At the transition-state theory on RPBE//r²SCAN+rVV10 level, the reaction Si-H* + B2H6 → Si-B2H5* + H2 (ligand exchange on a hydrogen-ended surface) on H-passivated Si(100)-(2×1), each dimer atom bonded to one H (1.18 nm² supercell) (remark: not checked against measurements; other bonds change too) shows a log10 of the reaction rate per free site in s⁻¹ from the gas at 1 Torr and 100 °C of -20.2, a log10 of the reaction rate per free site in s⁻¹ from the gas at 1 Torr and 200 °C of -15.4, a log10 of the reaction rate per free site in s⁻¹ from the gas at 1 Torr and 300 °C of -12.2 and a log10 of the reaction rate per free site in s⁻¹ from the gas at 1 Torr and 400 °C of -9.9.
At the transition-state theory on ωB97M-V//r²SCAN+rVV10 with a CCSD(T) cluster correction level, the ligand transfer F* + SiHCl(CH3)2 → Cl* + SiHF(CH3)2, which hands Cl to a top Si atom (originally bonded to 3 O and 1 F) on α-cristobalite SiO2(101) with 4.9 F per nm² (1.63 nm² cell) (remark: r2SCAN+rVV10 missed its lab check on barriers) shows a log10 of the reaction rate per free site (s⁻¹) from the gas at 1 Torr and 150 °C of -19.9, a log10 of the reaction rate per free site (s⁻¹) from the gas at 1 Torr and 250 °C of -16.0, a log10 of the reaction rate per free site (s⁻¹) from the gas at 1 Torr and 350 °C of -13.3, a log10 of the kinetic constant in s⁻¹ for the adsorbed molecule passing over the barrier at 150 °C of -12.9, a log10 of the kinetic constant in s⁻¹ for the adsorbed molecule passing over the barrier at 250 °C of -8.2 and a log10 of the kinetic constant in s⁻¹ for the adsorbed molecule passing over the barrier at 350 °C of -5.0.